Simulation summary

HfIrPdIn [F-43m] by HSE12s+SOC -> density of states within about 0.2 eV of the Fermi level 0.460 states/eV per atom, mean Fermi velocity 5.960 10⁵ m/s
NiAsTe [P3m1] by BEEF-vdW -> density of states within about 0.2 eV of the Fermi level 0.431 states/eV per atom, mean Fermi velocity 6.807 10⁵ m/s
IrIn6 [P4/mmm], at a pressure of 4 GPa by WC (remark: doubtful) -> density of states within about 0.2 eV of the Fermi level 0.467 states/eV per atom
MgScCu4 [F-43m], under uniaxial strain of +2% in the [111] direction, other dimensions fixed by WC -> density of states within about 0.2 eV of the Fermi level 0.534 states/eV per atom
TaRuAl [I4mm] by DFT-HSE06 -> density of states within about 0.2 eV of the Fermi level 0.272 states/eV per atom, mean Fermi velocity 4.392 10⁵ m/s
AuAgAl2 [P4/mmm] by SCAN -> density of states within about 0.2 eV of the Fermi level 0.251 states/eV per atom
La2InCuSi2 [P-6m2], keeping the La2AgCuSi2 lattice by DFT-r2SCAN -> density of states within about 0.2 eV of the Fermi level 0.679 states/eV per atom, Drude plasma energy (mean over directions) 2.794 eV, Drude plasma energy (in the basal plane) 3.101 eV, resistivity times mean free path, ρλ (mean over directions) 19.02 10⁻¹⁶ Ω m², resistivity times mean free path, ρλ (in the basal plane) 16.59 10⁻¹⁶ Ω m²
tungsten diboride [Pmmn] by DFT-HSE06 -> density of states within about 0.2 eV of the Fermi level 0.127 states/eV per atom
W3Ge [Pm-3n], keeping the Cr3Ge lattice by DFT-PBEsol -> density of states within about 0.2 eV of the Fermi level 0.325 states/eV per atom
CaZn2Ag2 [I4/mmm] by DFT (LDA) -> density of states within about 0.2 eV of the Fermi level 0.442 states/eV per atom
Ti4PtLi [P4/mmm] by SCAN+rVV10 -> density of states within about 0.2 eV of the Fermi level 0.550 states/eV per atom
TaNb2Cr2Mo [Cmmm], -2.4% biaxial strain in the (010) plane by DFT-PBEsol -> density of states within about 0.2 eV of the Fermi level 0.754 states/eV per atom, energy relative to the unstrained cell 20.11 meV/atom, mean in-plane stress, positive in tension -9.345 GPa